First-principles data

When Ba<sub>2</sub>ZnSi<sub>3</sub> (Fmmm, orthorhombic) is calculated with DFT (r2SCAN), the red-green coordinate a* minus yellow-blue coordinate b* is -2.3. When Hf<sub>5</sub>Sn<sub>3</sub> (P6<sub>3</sub>/mcm, hexagonal) is calculated with r²SCAN+rVV10, the red-green coordinate a* minus yellow-blue coordinate b* is -6.2. We ran DFT (r2SCAN) on Sc<sub>2</sub>Hf<sub>3</sub>Ge<sub>4</sub> (P2<sub>1</sub>/c, monoclinic) and found that its red-green coordinate a* minus yellow-blue coordinate b* is -4.4. We ran DFT (r2SCAN) on Mg<sub>5</sub>Pd<sub>2</sub>In<sub>4</sub> (P2<sub>1</sub>/c, monoclinic) and found that its red-green coordinate a* minus yellow-blue coordinate b* is -2.2. We ran DFT (r2SCAN) on ErCu4Ge2 (P42/mnm) and found that its red-green coordinate a* minus yellow-blue coordinate b* is -4.1. We ran DFT (r2SCAN) on LaPtGeSi (Cmcm) and found that its red-green coordinate a* minus yellow-blue coordinate b* is -3.3. When Sc<sub>3</sub>SbTe<sub>2</sub> (Immm, orthorhombic) is calculated with r²SCAN+rVV10, the red-green coordinate a* minus yellow-blue coordinate b* is 5.4. We ran DFT (r2SCAN) on ScHfSi<sub>2</sub> (Amm2, orthorhombic) and found that its red-green coordinate a* minus yellow-blue coordinate b* is 5.0. When MnFeAl (P4/nmm, tetragonal) is calculated with r²SCAN+rVV10, the red-green coordinate a* minus yellow-blue coordinate b* is -3.5. We ran r²SCAN+rVV10 on Ni<sub>3</sub>InSnSe<sub>2</sub> (R-3m, rhombohedral) and found that its red-green coordinate a* minus yellow-blue coordinate b* is 1.1. When Mg3Pd4Bi (Im-3m) is calculated with DFT (r2SCAN), the red-green coordinate a* minus yellow-blue coordinate b* is -7.7. When Tb<sub>4</sub>Zn<sub>3</sub>Al (Pmmm, orthorhombic) is calculated with DFT (r2SCAN), the red-green coordinate a* minus yellow-blue coordinate b* is 0.4. When HfZr<sub>5</sub>N<sub>4</sub> (C2/m, monoclinic) is calculated with DFT (r2SCAN), the red-green coordinate a* minus yellow-blue coordinate b* is -9.0. When Sr<sub>2</sub>PtZn<sub>3</sub> (Fmmm, orthorhombic) is calculated with DFT (r2SCAN), the red-green coordinate a* minus yellow-blue coordinate b* is -15. We ran r²SCAN+rVV10 on Mn<sub>2</sub>Al (I4/mmm, tetragonal) and found that its red-green coordinate a* minus yellow-blue coordinate b* is -5.2. We ran r²SCAN+rVV10 on Sc<sub>3</sub>GeS<sub>2</sub> (Immm, orthorhombic) and found that its red-green coordinate a* minus yellow-blue coordinate b* is -3.6. When B2 TiCo (Pm-3m) is calculated with DFT (r2SCAN), the red-green coordinate a* minus yellow-blue coordinate b* is 7.4. We ran DFT (r2SCAN) on La11Ru4Cd9 (Cmmm) and found that its red-green coordinate a* minus yellow-blue coordinate b* is -4.6. We ran DFT (PBEsol) on ZrTiC (Imma, orthorhombic) (wavelength: 633, thickness: 10) and found that its red-green coordinate a* minus yellow-blue coordinate b* is -2.2. We ran DFT (r2SCAN) on La<sub>2</sub>ZnBi<sub>4</sub> (P-4m2, tetragonal) and found that its red-green coordinate a* minus yellow-blue coordinate b* is 3.5. We ran DFT (r2SCAN) on Ti<sub>2</sub>S (Pnnm, orthorhombic) and found that its red-green coordinate a* minus yellow-blue coordinate b* is -1.1. We ran r²SCAN+rVV10 on SrIn<sub>2</sub>Sn<sub>2</sub> (P-3m1, trigonal) and found that its red-green coordinate a* minus yellow-blue coordinate b* is -0.2. We ran DFT (r2SCAN) on Y<sub>4</sub>Ni<sub>3</sub>Al (Pmm2, orthorhombic) and found that its red-green coordinate a* minus yellow-blue coordinate b* is -0.8. We ran DFT (PBEsol) on TbS (Pm-3m) (wavelength: 633, thickness: 10) and found that its red-green coordinate a* minus yellow-blue coordinate b* is 1.2. We ran r²SCAN+rVV10 on Hg<sub>3</sub>Bi<sub>4</sub>Sb<sub>2</sub> (P-1, triclinic) and found that its red-green coordinate a* minus yellow-blue coordinate b* is -0.6. We ran DFT (r2SCAN) on inverse perovskite Pr<sub>3</sub>SnN and found that its red-green coordinate a* minus yellow-blue coordinate b* is 5.4. We ran DFT (r2SCAN) on V<sub>2</sub>Mn<sub>3</sub>Al (P-3m1, trigonal) and found that its red-green coordinate a* minus yellow-blue coordinate b* is -2.3. We ran r²SCAN+rVV10 on BaCu<sub>2</sub>Sn<sub>2</sub> (C2/m, monoclinic) and found that its red-green coordinate a* minus yellow-blue coordinate b* is -4.9. When Sc<sub>7</sub>In<sub>3</sub> (Immm, orthorhombic) is calculated with r²SCAN+rVV10, the red-green coordinate a* minus yellow-blue coordinate b* is -4.5. We ran DFT (PBEsol) on Sc<sub>6</sub>SbSe<sub>5</sub> (C2/m, monoclinic) (wavelength: 633, thickness: 10) and found that its red-green coordinate a* minus yellow-blue coordinate b* is 4.8. When Ti<sub>6</sub>Ga<sub>2</sub>C (P4/mmm, tetragonal) is calculated with DFT (r2SCAN), the red-green coordinate a* minus yellow-blue coordinate b* is -3.4. We ran DFT (r2SCAN) on Ba<sub>8</sub>Ca<sub>3</sub>Nb<sub>5</sub>O<sub>24</sub> (I4/mmm, tetragonal) and found that its red-green coordinate a* minus yellow-blue coordinate b* is 2.6.